Computed values

compound, space group, system, method, remark, result
Ti, "P6_3/mmc, No. 194", "randomly distributed substitutional Al on Ti sites, concentration of 3.1 per 100 host sites", r2SCAN on PBEsol geometries, -, approx. Ti share of PDOS(EF) 100 %; approx. Al share of PDOS(EF) 0.0 %
AlHf, "Cmcm, No. 63", "randomly located hafnium vacancy defects (V_Hf), concentration 12% on the hafnium sublattice, 6.2 per 100 sites overall", r2SCAN on PBEsol geometries, -, approx. Hf share of PDOS(EF) 91 %; approx. Al share of PDOS(EF) 9 %
CTa, "Fm-3m, No. 225", "randomly distributed substitutional Ti on Ta sites, concentration 6% on the tantalum sublattice, 2.9 per 100 sites overall", r2SCAN on PBEsol geometries, -, approx. Ta share of PDOS(EF) 79 %; approx. C share of PDOS(EF) 15 %; approx. Ti share of PDOS(EF) 6 %
PtSi, "Pnma, No. 62", "randomly located platinum vacancy defects (V_Pt), concentration 6% on the platinum sublattice, 3.0 per 100 sites overall", r2SCAN on PBEsol geometries, the perfect host distorts too, approx. Si share of PDOS(EF) 24 %; approx. Pt share of PDOS(EF) 76 %
CoSi2, "Fm-3m, No. 225", "randomly distributed substitutional P on Si sites, concentration 9% on the silicon sublattice, 5.8 per 100 sites overall", r2SCAN on PBEsol geometries, -, approx. Co share of PDOS(EF) 78 %; approx. Si share of PDOS(EF) 20 %; approx. P share of PDOS(EF) 2 %
W2N, I41/amd, "randomly placed Si atoms on W sites, 6.2 per 100 lattice sites, or 9% of the W sites", r2SCAN on PBEsol geometries, many defects may have changed form on relaxing, approx. W share of PDOS(EF) 92 %; approx. N share of PDOS(EF) 7 %; approx. Si share of PDOS(EF) 1 %
AlRu, "Pm-3m, No. 221", "randomly distributed substitutional Cl on Ru sites, concentration 24% on the ruthenium sublattice, 11.8 per 100 sites overall", r2SCAN on PBEsol geometries, the lattice partly rebuilt itself on relaxing, approx. Ru share of PDOS(EF) 91 %; approx. Al share of PDOS(EF) 5 %; approx. Cl share of PDOS(EF) 4 %
amorphous solid Al3Zr, -, melt-and-quench method, r2SCAN on PBEsol geometries, a learned potential made the glass, estimated proportion of the projected density of states (PDOS) at EF due to Al 26 %; estimated proportion of the projected density of states (PDOS) at EF due to Zr 74 %
AlNi, "Pm-3m, No. 221", "randomly located carbon interstitial defects (C_i), 2.8 per 100 lattice sites, initial site selected by a machine-learning potential", r2SCAN on PBEsol geometries, the interstitials may not be on their most stable site; many interstitials left their starting site, approx. Ni share of PDOS(EF) 90 %; approx. Al share of PDOS(EF) 8 %; approx. C share of PDOS(EF) 2 %
VSi2, P6222, "randomly placed Si vacancies, 3.2 per 100 lattice sites, or 5% of the Si sites", r2SCAN on PBEsol geometries, -, approx. V share of PDOS(EF) 93 %; approx. Si share of PDOS(EF) 7 %
amorphous RuSi, -, melt-quenched, r2SCAN on PBEsol geometries, a learned potential made the glass, estimated proportion of the projected density of states (PDOS) at EF due to Ru 94 %; estimated proportion of the projected density of states (PDOS) at EF due to Si 6 %
Rh2Si, "Pnma, No. 62", "randomly located silicon vacancy defects (V_Si), concentration 19% on the silicon sublattice, 6.2 per 100 sites overall", r2SCAN on PBEsol geometries, the perfect host distorts too, approx. Si share of PDOS(EF) 1 %; approx. Rh share of PDOS(EF) 99 %
Ni2Si, Pnma, "randomly placed interstitial O atoms, 6.2 per 100 lattice sites", r2SCAN on PBEsol geometries, -, approx. Si share of PDOS(EF) 6 %; approx. Ni share of PDOS(EF) 92 %; approx. O share of PDOS(EF) 2 %
NbSi2, "P6_222, No. 180", "randomly located niobium vacancy defects (V_Nb), concentration 10% on the niobium sublattice, 3.2 per 100 sites overall", r2SCAN on PBEsol geometries, -, approx. Nb share of PDOS(EF) 80 %; approx. Si share of PDOS(EF) 20 %
RhAl, Pm-3m, "randomly placed interstitial H atoms, 2.8 per 100 lattice sites", r2SCAN on PBEsol geometries, -, approx. Rh share of PDOS(EF) 94 %; approx. Al share of PDOS(EF) 5 %; approx. H share of PDOS(EF) 0.0 %
AlOs, "Pm-3m, No. 221", "randomly located aluminum vacancy defects (V_Al), concentration 12% on the aluminum sublattice, 6.1 per 100 sites overall", r2SCAN on PBEsol geometries, -, approx. Al share of PDOS(EF) 0.0 %; approx. Os share of PDOS(EF) 100 %
OsSi, "Pm-3m, No. 221", "randomly located osmium vacancy defects (V_Os), concentration 12% on the osmium sublattice, 6.1 per 100 sites overall", r2SCAN on PBEsol geometries, -, approx. Si share of PDOS(EF) 19 %; approx. Os share of PDOS(EF) 81 %
MoSi2, I4/mmm, "randomly placed P atoms on Si sites, 3.2 per 100 lattice sites, or 5% of the Si sites", r2SCAN on PBEsol geometries, -, approx. Mo share of PDOS(EF) 78 %; approx. Si share of PDOS(EF) 20 %; approx. P share of PDOS(EF) 2 %
Si2Ta, "P6_222, No. 180", "chemical (antisite) disorder, chemical long-range order 0.76 on a scale from 0 for random to 1 for ordered", r2SCAN on PBEsol geometries, -, approx. Ta share of PDOS(EF) 79 %; approx. Si share of PDOS(EF) 21 %
WSi2, I4/mmm, "randomly placed interstitial N atoms, 5.8 per 100 lattice sites", r2SCAN on PBEsol geometries, -, approx. W share of PDOS(EF) 84 %; approx. Si share of PDOS(EF) 13 %; approx. N share of PDOS(EF) 3 %
Ru2Al3, I4/mmm, "randomly placed Ru atoms on Al sites, 12.0 per 100 lattice sites, or 20% of the Al sites", r2SCAN on PBEsol geometries, "run without spin, though such a defect may be magnetic; a cell changed shape, which a film might not allow", approx. Al share of PDOS(EF) 1 %; approx. Ru share of PDOS(EF) 99 %
NiSi2, "Fm-3m, No. 225", "randomly located carbon interstitial defects (C_i), concentration of 12.1 per 100 host sites", r2SCAN on PBEsol geometries, "the lattice partly rebuilt itself on relaxing; a cell changed shape, which a film might not allow", approx. Ni share of PDOS(EF) 64 %; approx. Si share of PDOS(EF) 29 %; approx. C share of PDOS(EF) 6 %
TaN, Fm-3m, "randomly placed N vacancies, 5.8 per 100 lattice sites, or 12% of the N sites", r2SCAN on PBEsol geometries, the perfect host distorts too, approx. Ta share of PDOS(EF) 88 %; approx. N share of PDOS(EF) 12 %
Al5W, "P6_322, No. 182", "chemical (antisite) disorder, chemical long-range order -0.01 on a scale from 0 for random to 1 for ordered", r2SCAN on PBEsol geometries, "a cell changed shape, which a film might not allow", approx. Al share of PDOS(EF) 30 %; approx. W share of PDOS(EF) 70 %